{"compound": "wurtzite Al0.75Sc0.25N co-doped with Zn (4.17% of cation sites) and Zr (4.17% of cation sites)", "system": "zero stress, one Al32Sc12Zr2Zn2N48 special quasirandom structure (SQS), single-domain", "method": "DFT (r2SCAN)", "remark": "the same calculation in r2SCAN+rVV10 missed its lab check", "piezoelectric constant d33 [pm/V]": 16.5, "piezoelectric constant d31 [pm/V]": -6.1, "piezoelectric constant d15 [pm/V]": -2.9, "piezoelectric constant d33,f of a clamped film (along c) [pm/V]": 9.76}
{"compound": "tBuOH adsorbed on hydroxylated anatase TiO2(001), with 4.7 terminal OH per nm²", "system": "molecularly adsorbed at 0.78 per nm²", "method": "r²SCAN+rVV10", "remark": "the real surface's reconstruction is left out", "deformation energy of the surface [eV]": 0.22, "deformation energy of the adsorbate [eV]": 0.03, "interaction energy of the deformed adsorbate and surface [eV]": -1.18, "nonlocal dispersion term of the adsorption energy [eV]": -0.22}